[PET-OMat-S (machine-learned potential)] Mg3SbAs in Cmme, orthorhombic (remark: doubtful: the cell and its end members may not have kept one structure): energy of mixing from Mg3As2 and Mg3Sb2 in the Pn-3m structure = -1.245 meV/atom